Simulation summary

| compound | space group | system | theory | remark | d(Hf–C) of the most stretched bond at tensile strain ε = 25% [Å] |
|---|---|---|---|---|---|
| HfC | Fm-3m | under uniaxial tension along [100], all other stress components relaxed | r²SCAN | past the first instability in r2SCAN | 2.900 |